First-principles data

Ga3Al3P5As (P2) by DD-RSH-CAM+SOC => calculated largest energy gap near the Fermi level 2.177 eV, calculated E_LUMO − E_HOMO 2.177 eV
ScInSe2 (R3m, no. 160), arsenic-on-selenium substitution (As_Se) (site 1 of 2), 1 in 26 by r²SCAN => energy of substitution 1.6 eV
Cu8Ti3 (C2/m, no. 12) by PET-OMat-S (machine-learned potential) => ΔHf -0.1 eV per atom
Cu3AsS4 (P-43m, no. 215), indium-on-copper substitution (In_Cu), 1 in 12 by PBEsol => energy of substitution 0.0 eV
strontium orthostannate (P42/ncm, no. 138), sodium-on-tin substitution (Na_Sn), 1 in 4 by PBEsol => net spin magnetic moment per cell 3 Bohr magnetons, maximum local spin moment 0.555 Bohr magnetons
YMnPdSi2, (100)-oriented slab, about 8 Å thick, with Cu for the outermost Mn by r²SCAN => net magnetic moment μ 0.3 μ_B/atom
VSe5, two-dimensional (2D) nanosheet by PBEsol => spin polarization P close to the Fermi level 54.73 %, maximum local spin moment 1.034 Bohr magnetons
Ca2ZnNSb (P21/m, no. 11) by r²SCAN => mean separation ⟨d⟩ between antimony and its 2 closest neighbors 2.561 Å